First-principles data

Crystal, Space group, Case, Method, Remark, Result
CrAu₆In, "P4/mmm, tetragonal", "cobalt-for-chromium substitution, sublattice concentration 1/4", r2SCAN, not the ground state; doubtful, DOS within ~0.4 eV of E_F 0.356 states/eV per atom; degree of spin polarisation around E_F 5.46 %
Ca₃Mg₄Sc, "P4/mmm, tetragonal", "barium-for-calcium substitution (next to 5 Ca, 8 Mg and 1 Sc), sublattice concentration 1/12", PBEsol, -, substitution energy E_sub 0.21 eV